Task: estimate the r2SCAN+rVV10 result for the cesium calcium telluride Cs6CaTe4 in P63mc.
Answer: ρ 4.00 g cm⁻³, energy above the lowest-energy combination of other phases -9 meV atom⁻¹ and cohesive energy per atom 2.92 eV per atom

Q: What does r2SCAN+U+rVV10 give for FeGa2O4 in Imma?
A: The highest magnetic moment on any atom is 3.43 Bohr magnetons, the magnetic polarization J is 0.00 T and the energy by which FM order is favored over the best competing order is -24 meV per magnetic atom.

Task: estimate the r2SCAN meta-GGA result for the (100) surface of Hf3Si in P42/n.
Answer: E_vac − E_F 3.63 eV

Q: What does r2SCAN meta-GGA give for the Mo-Ru compound MoRu3 in P-6m2?
A: The shear modulus is 151 GPa and the E is 391 GPa.